First-principles data

We ran PBEsol on r2SCAN geometries on a recoiling Al atom in Al2O3 (corundum structure, bonded to 6 O, 190-atom cell at 0 K, kicked about 3° off the line of one of its bonds, towards that neighbour, 3° from pointing at a bonded neighbour, 115° from the c axis, on a line that passes 0.1 Å from the O atom 1.9 Å ahead, one trajectory after a recoil of 39.1 eV) (remark: not checked against measurements) and found that its energy stored in the relaxed damage is 10.62 eV. We ran r2SCAN molecular dynamics on a recoiling Si atom in ordered Si0.5Ge0.5 (F-43m, #216) (bonded to 4 Ge, 144-atom cell at 0 K, kicked along [1 1 0.17], 28° from pointing at a bonded neighbour, on a line that passes 0.5 Å from the Si atom 3.9 Å ahead) (remark: not checked against measurements; may depend on the cell's size, as an interstitial ended nearer an image of its vacancy) and found that its energy stored in the relaxed damage (after a recoil of 39.1 eV) is 6.90 eV. We ran r2SCAN meta-GGA on a recoiling As atom in GaAs (F-43m, #216) (bonded to 4 Ga, 144-atom cell at 0 K, kicked along [-0.08 -1 -0.75], 33° from pointing at a bonded neighbour, on a line that passes 0.6 Å from the As atom 4.0 Å ahead, one trajectory after a recoil of 24.8 eV) (remark: not checked against measurements) and found that its energy stored in the relaxed damage is 8.22 eV. We ran RPBE on r2SCAN geometries on a recoiling N atom in AlN (P6_3mc, #186) (wurtzite structure, bonded to 4 Al, 192-atom cell at 0 K, kicked along [-1 0.57 0.43 0.55], 33° from pointing at a bonded neighbour, on a line that passes 1.0 Å from the Al atom 1.6 Å ahead, one trajectory after a recoil of 20.6 eV) (remark: not checked against measurements) and found that its energy stored in the relaxed damage is 9.15 eV. When a recoiling N atom in Si3N4 (β-Si3N4 structure, off the threefold axes, bonded to 3 Si, 182-atom cell at 0 K, kicked along [-0.03 -0.1 0.13 1], 60° from pointing at a bonded neighbour, on a line that passes 0.3 Å from the Si atom 3.4 Å ahead, one trajectory after a recoil of 56.3 eV) is calculated with HSE06 on r2SCAN geometries (remark: not checked against measurements), the energy stored in the relaxed damage is 10.79 eV. When a recoiling O atom in MgO (Fm-3m) (bonded to 6 Mg, 184-atom cell at 0 K, kicked along [-0.38 0.53 1], 33° from pointing at a bonded neighbour, on a line that passes 1.1 Å from the Mg atom 1.8 Å ahead) is calculated with r2SCAN molecular dynamics (remark: not checked against measurements), the energy stored in the relaxed damage (after a recoil of 35.7 eV) is 10.05 eV. We ran RPBE on r2SCAN geometries on a recoiling C atom in SiC (F-43m, #216) (bonded to 4 Si, 184-atom cell at 0 K, kicked about 3° off [111], 68° from pointing at a bonded neighbour, on a line that passes 1.6 Å from the Si atom 3.2 Å ahead, one trajectory after a recoil of 20.6 eV) (remark: not checked against measurements) and found that its energy stored in the relaxed damage is 5.98 eV. We ran PBEsol on r2SCAN geometries on a recoiling Ge atom in Ge (Fd-3m, #227) (bonded to 4 Ge, 144-atom cell at 0 K, kicked about 3° off [110], 37° from pointing at a bonded neighbour, on a line that passes 0.2 Å from the Ge atom 4.0 Å ahead, one trajectory after a recoil of 32.6 eV) (remark: not checked against measurements) and found that its energy stored in the relaxed damage is 4.60 eV.